Calculated properties

compound  space group  functional  magnetization M [Bohr magnetons per atom]
Zr5Co2Pt  I4/mcm  DFT (r2SCAN)  0.00
Ge2 O7 Pu1 Yb1  C2  DFT (r2SCAN)  0.00
dichromium pentoxide (Cr₂O₅)  P1̄  r2SCAN+U+rVV10  0.00
Y3VO6  Cmc21  r2SCAN+U  0.00
Rb4Ce3US8  R-3m  r2SCAN+rVV10  0.38
Cr1 Li4 O6 Os1  C2  r2SCAN+U  0.00
Mn1 Zn2  P6/mmm  DFT (r2SCAN)  0.00
Fe4 Ir1 Rh1  C2/m  DFT (r2SCAN)  2.33
CuMg6ZnO8  P4/mmm  DFT (r2SCAN)  0.06
Bi1 Np1 Pd1  F4̄3m  r2SCAN+rVV10  0.00
La2FeNi3As4  P-4m2  DFT (r2SCAN)  0.00
Ce1 Li1 O4 Ti1  P4/nmm  r2SCAN+U  0.14